First-principles data

Within HSE06, the vacancy–P complex (Va_{In}–P_{In}) in cubic indium(III) phosphide (#216) (charge 0, spin 1/2, about Cs symmetry, nucleus: In with 4 P at 2.55 to 2.58 Å, 2.55 Å from the atom with the most spin, mean of 2 alike) (remark: a lower, rearranged state exists; the isotropic part lacks core polarization) is found to have a smallest-magnitude principal value of the ¹¹⁵In hyperfine tensor of -90.2 MHz, an intermediate-magnitude principal value of the ¹¹⁵In hyperfine tensor of -96.0 MHz and an A(¹¹⁵In) principal value (largest in magnitude) of -102 MHz.